Compound; Symmetry; Method; Remark; Mixing enthalpy with respect to C2/m NaInP and C2/m NaInAs [meV/atom]
Na2In2AsP; P-1; r²SCAN+D3(BJ); doubtful: it includes the strain energy of another functional's geometry; 0.901